Task: estimate the B3LYP-D4/C-PCM with no outer waters result for aqueous [InF2(H2O)4]⁺ (octahedral, singlet) (remark: a structure keeps a stray imaginary mode).
Answer: bond length from In to F 2.032 Å, shortest bond length from In to water 2.250 Å and longest bond length from In to water 2.256 Å